Simulation summary

PET-OMAD-S (machine-learned potential) gives YRuSi (P4/nmm, no. 129) a lowest optical phonon at the zone centre (negative if imaginary) of 120.4 cm⁻¹.
SOGGA gives a Cd atom occupying a Mg lattice site in MgYIn (P31m, no. 157) (1 in 9) a density of states within about 0.4 eV of the Fermi level of 0.343 states/eV per atom.